Simulation summary

| formula | space group | case | theory | remark | result |
|---|---|---|---|---|---|
| SiMoN2 | R-3m | - | MACE-MPA-0 (machine-learned potential) | - | elastic modulus C44 71.00 GPa; Poisson's ratio (Voigt–Reuss–Hill average) 0.328; longitudinal acoustic velocity (polycrystalline average) 8.265 km s⁻¹; speed of sound (shear waves, polycrystal) 4.186 km s⁻¹; Debye temperature from elastic wave velocities 664.3 K |
| SrCdOsO4 | I4mm | - | DFT (PBE) | doubtful: it includes the strain energy of another functional's geometry | heat of formation -1.50 eV atom⁻¹ |
| Pb4SSeTe2 | P3m1 | - | DFT (PBE) | - | heat of formation -0.36 eV atom⁻¹ |
| PbSnS2 | R3m | - | rev-vdW-DF2 | - | heat of formation -0.39 eV atom⁻¹ |
| SrMnSnO4 | P212121 | - | PBE+U | - | unit-cell parameter a 6.121 Å; unit cell dimension b 6.631 Å; lattice parameter c 11.38 Å |
| Fe3Ni3Si2 | Pmmm | -2% biaxial strain in the (100) plane | DFT (PBE) | - | electronic DOS in a window of about ±0.2 eV centered on the Fermi energy 0.667 states/eV per atom; spin polarization around the Fermi energy -58.40 %; largest local spin magnetic moment μ_spin 2.072 Bohr magnetons; ΔE vs. the undeformed cell 6.161 meV/atom; mean in-plane stress (negative in compression) -4.512 GPa |
| NbTaCSi | P4/mmm | - | DFT (PBEsol) | - | electronic DOS in a window of about ±0.2 eV centered on the Fermi energy 0.515 states/eV per atom; average Fermi velocity 5.951 10⁵ m/s |
| Mg2HgSeTe2 | I-4m2 | +3.6% biaxial strain in the (001) plane, other dimensions held | DFT (PBE) | - | computed electronic band gap 0.57 eV |
| Al2B2N3As | Pmm2 | on the lattice of Al2B2N3P | rev-vdW-DF2 | - | ⟨dNN⟩ 1.597 Å; avg. NN distance at the As site (2 neighbors) 1.836 Å |
| GaBP2 | R3m | - | DFT (PBE) | - | heat of formation -0.15 eV atom⁻¹ |
| MoSSe | P-3m1 | - | rev-vdW-DF2 | - | mass density 6.055 g/cm3; ⟨dNN⟩ 2.467 Å; unit-cell parameter a 3.225 Å; lattice parameter c 12.60 Å; avg. NN distance at the Mo site (6 neighbors) 2.494 Å |
| Zr2Ni2ZnGe | Amm2 | -1% uniaxial strain along [010] | DFT (PBE) | - | unit-cell parameter a 8.225 Å; unit cell dimension b 5.078 Å; lattice parameter c 8.831 Å; mass density 7.886 g/cm3; ⟨dNN⟩ 2.603 Å; distance from zirconium to the closest atom in its first coordination shell 2.830 Å |
| B4 magnesia | - | - | DFT (PBE) | doubtful: it includes the strain energy of another functional's geometry | total energy with respect to the NaCl-type structure 69.20 meV/atom |
| Al3AsSb2 | Imm2 | - | r2SCAN meta-GGA | - | bulk modulus B 62 GPa |
| K6Si2O7 | P21/c | +1.5% biaxial strain in the (100) plane | mBJ | - | computed min. direct gap 6.699 eV |
| InB2N3 | - | atomically thin sheet | HSE06 hybrid DFT | - | ionization potential (IP) 5.95 eV |
| Ga2AlP3 | I-4m2 | +1% uniaxial strain along [100] | HSE06@PBE | - | computed electronic band gap 2.20 eV |
| SbVSe4 | P-6m2 | spins alternating (0001) planes | DFT-LDA | - | net spin moment 0.00 Bohr magnetons per atom |
| Mn2GaAlGe2 | P4mm | -0.8% biaxial strain in the (110) plane | DFT-LDA | - | net spin moment 0.52 Bohr magnetons per atom |
| Ca2CoAg | P4/mmm | - | optB88-vdW | - | heat of formation -0.02 eV atom⁻¹ |
| GaAl5P3As3 | Cm | - | GFN1-xTB (tight binding) | - | lowest optical-branch frequency at the BZ center (negative for an imaginary mode) 49.85 1/cm |
| Nb3Ir3SnGeSi2 | Pm | - | r2SCAN meta-GGA | - | Ir-site bond distance averaged over the first neighbor shell 2.534 Å |
| Sn4GeSi7 | Pm | -2% biaxial strain in the (001) plane | GFN1-xTB (tight binding) | - | ΔE vs. the undeformed cell 9.325 meV/atom; mean in-plane stress (negative in compression) -3.024 GPa |
| MnFe2Ni9 | P4/mmm | +3% biaxial strain in the (110) plane, other dimensions held | DFT (PBE) | - | net spin moment 1.20 Bohr magnetons per atom |